{"compound": "SrPd4In6", "space_group": "P-6m2, hexagonal", "method": "r2SCAN", "unscreened intraband plasma energy [eV]": 5.19, "minimum principal-axis bare plasma energy ħω_p,min [eV]": 4.21, "lowest plasmon energy [eV]": 11.10, "LSPR quality factor −ε′/ε″ (λ = 633 nm)": 1.0, "solar absorptivity of the opaque material [%]": 28, "visible light transmittance of a 10 nm film [%]": 32}